First-principles data

Crystal & Space group & System & Method & Density of states within about 0.4 eV of the Fermi energy [states/eV per atom] \\
\hline
Nb$_{14}$RuPt & Cmmm, orthorhombic & neutral vacant Nb site (site 2 of 6), 32 atoms per supercell & HSE & 0.727 \\